Computed values

At the r²SCAN+rVV10 level, Ca$_{2}$PbBr$_{6}$ (C2/m, #12) shows a formation energy of -1.87 eV per atom.
According to DFT-r2SCAN, Sr4Sb6O19 (I23) has a formation energy of -2.15 eV per atom.
At the r²SCAN+rVV10 level, Tl3S5 (P-1) shows a formation energy of -0.21 eV per atom.
At the r²SCAN+U+rVV10 level, CoSeO3·H2O (P2_1/c, #14) shows a formation energy of -1.09 eV per atom.
At the DFT-r2SCAN level, V2Ir5Pd (Amm2) shows a formation energy of -0.45 eV per atom.
According to DFT-r2SCAN, BaPd2Si (Pmmn) has a formation energy of -0.75 eV per atom.
According to DFT-r2SCAN, Zr$_{2}$V$_{4}$Co$_{3}$N$_{3}$ (C2/c, #15) has a formation energy of -0.88 eV per atom.
According to r²SCAN+U, Ca3Mn3(AsO4)4 (P21/c) has a formation energy of -2.20 eV per atom.